Computed values

Task: estimate the HSE06 result for Na on Al's site in wurtzite AlN (P63mc) (charge 0, spin 1, about Cs symmetry, nucleus: Na with 4 N at 2.15 to 2.21 Å, part of the defect, 2.21 Å from the atom with the most spin).
Answer: ²³Na NQCC -5.68 MHz, EFG asymmetry parameter η 0.61, spin-up minus spin-down electron count in the atom's Voronoi cell 0.058 electrons, integrated s spin density inside the atomic PAW sphere -0.002 electrons and local p-channel spin population (PAW-sphere projection) 0.022 electrons